DFT results

formula & symmetry & system & theory & remark & result \\
\hline
amorphous SiOₓ with x = 1.5 (modelled as Si44O66) & - & reaction Si-O + NH3 → Si-NH2 + H-O of one molecule with one Si-O bond, at one 1.62 Å bond picked as typical, with the attacked Si bonded to 3 O and 1 Si, and the leaving O to 2 Si at an angle of 150° to the bond & r2SCAN+rVV10 & this method missed its lab check on reaction energies; the glass is a bond-switching model; other bonds change too & free energy of reaction (each gas at 1 bar, 25 °C) 1.74 eV; free energy of reaction (each gas at 1 bar, 400 °C) 2.39 eV; free energy of reaction (each gas at 1 bar, 900 °C) 3.20 eV \\
α-quartz SiO2 & P3221 & C on O's site next to F on O's site, net spin 0 μB at charge +3 and 1 μB at charge +2 & DFT-r2SCAN & one charge is never the lowest (negative U); the pair isn't bound at some charges; an unsure charge correction; such energies were too low in their lab check & vertical emission energy if radiative (electron capture at charge +3) 4.74 eV; vertical photoionization energy (hole release from charge +3) 1.87 eV \\
β-Si$_{3}$N$_{4}$ & - & defect pair of a Ge substitutional on Si and a Ge substitutional on Si, charge -1, spin 1/2, about C1 symmetry, nucleus: Ge with 4 N at 1.81 to 1.83 Å, part of the defect, 3.2 Å from the atom with the most spin & DD-PBE0 on HSE06 geometries & this charge is never the stable one & quadrupole coupling eQVzz/h of ⁷³Ge 20.6 MHz; net spin on the atom (in its Voronoi cell) 0.002 electrons \\
amorphous InGaZnO$_{4}$ with a surface OH density of 6.9 nm⁻² & - & band of the bend of OH bonded to Ga and In (the higher in wavenumber of 2 such; one mode per cell) at the reacting site after the step O-MoO2Cl* + H2O → O-MoO2(OH)* + HCl (earlier: MoO2Cl2 binds at O-H and loses Cl as HCl), in-plane cell area of 1.2 nm² & rev-vdW-DF2 & not checked against measurements; one small patch, and a learned potential made the glass; the product may have lower forms & infrared intensity (per cell, field normal to the surface) 0.8 km/mol \\
clean InSb(110) surface & - & reaction PH2C(CH3)3(g) → PHC(CH3)3* + H* (dissociative adsorption; PHC(CH3)3 goes to the In atom and H to the Sb atom) at two bonded surface atoms (bare In and bare Sb), A = 1.80 nm² per surface cell & ωB97M-V//r2SCAN+rVV10 & r2SCAN+rVV10 missed its lab check on barriers & activation barrier (from the adsorbed state) 1.88 eV; transition-state energy (relative to the separated reactants) 0.79 eV; reverse barrier 1.18 eV \\
fluorinated bixbyite Y2O3(111), with 3.1 bridging F per nm² & - & surface Y atom (bonded to 5 O and F, and to O of the adsorbate; 1.2 Å below the adsorbate-free surface's top heavy atom) beside reacted MoO2Cl2 (split into ClMoO2 (on O and Y) and Cl (on Y)), coverage 0.52 per nm² & r2SCAN+rVV10 & other products may be lower & shortest bond length Y-O 2.16 Å; longest bond length Y-O 2.78 Å; bond length Y-F 2.33 Å; bond length Y-O (to the adsorbate) 2.55 Å \\
a free-standing (-111) film of 6 cation layers cut from monoclinic (P21/c) Hf0.5Zr0.5O2 & - & Hf and Zr in alternate planes, bare, doped with 1 Mg for Hf and 1 O vacancy per 44 Å² cell, dopants in the outermost cation layer & PBEsol on r2SCAN+rVV10 geometries & not checked against measurements & solution energy (taking up rock-salt MgO and giving off monoclinic HfO2) 0.266 eV per Mg; change on doping in the vacuum-level step (face near the dopants minus far face) -0.25 eV \\
isolated Pd adatom on Pt(111) at an A step (square microfacet) & - & - & RPBE & the same calculation in r2SCAN+rVV10 missed its lab check on barriers & hopping barrier on the upper terrace 0.190 eV; hopping barrier along the step's foot 0.572 eV; barrier for descending the step by a hop, from its upper edge 0.396 eV; Ehrlich-Schwoebel barrier by a hop (descent saddle less terrace saddle) 0.061 eV; barrier for descending the step by exchange, from its upper edge 0.566 eV; Ehrlich-Schwoebel barrier by exchange (descent saddle less terrace saddle) 0.231 eV \\
Ge(110), with one H on each top Ge atom, after replacing 6.6 H per nm² by Br & - & 1.36 nm² cell & r2SCAN+rVV10 & this method missed its lab check on level shifts & highest occupied level of the slab's upper half (relative to vacuum) -5.70 eV; lowest unoccupied level of the slab's upper half (relative to vacuum) -4.69 eV \\
aqueous conversion of [CeF3(H2O)4] (distorted pentagonal bipyramidal, doublet) to [CeF3(H2O)2] (trigonal bipyramidal, doublet) & - & any H2O consumed or released counted as liquid water & r2SCAN-D4/SMD//B3LYP-D4 with no outer waters & not checked against measurements; Ce's f orbital was held fixed, which can move it by several kJ/mol & standard Gibbs energy change at 25 °C -2.1 kJ/mol \\
Al$_{3}$Zr & I4/mmm, No. 139 & free-standing (110) nanofilm (thickness 1.27 nm), D0₂₃-type film of 9 atomic planes, Al termination on both sides, T = 300 K, I ∥ [1-10] & RPBE on rescaled r2SCAN geometries & not checked against measurements & ballistic conductance per width (Fermi level shifted by -0.2 eV) 4.91 G₀/nm; ballistic conductance per width (Fermi level shifted by -0.1 eV) 4.44 G₀/nm; ballistic conductance per width (Fermi level shifted by +0.1 eV) 4.53 G₀/nm; ballistic conductance per width (Fermi level shifted by +0.2 eV) 4.91 G₀/nm \\
H-terminated Si(110) (one H per surface Si atom) & - & ordered monolayer of the alkyne C14H26 (Si-H* + R-C≡CH → Si-CH=CHR*, R = dodecyl) & r2SCAN+rVV10 on rev-vdW-DF2 geometries & this kind of calculation missed its lab check & packing density with the lowest energy per molecule (out of 3.19 and 4.79) 3.19 molecules/nm² \\